Computed values

compound	space group	method	net spin moment [μB/atom]
V2PdC	#194	DFT-r2SCAN	0.00
Mn3Al5	#123	DFT-r2SCAN	0.00